{"compound": "Rb2CuAgZn2S4", "space_group": "C2/m", "method": "r²SCAN", "ΔH_mix relative to RbAgZnS2 (Cmme) and RbCuZnS2 (Cmme) [meV per atom]": -0.971}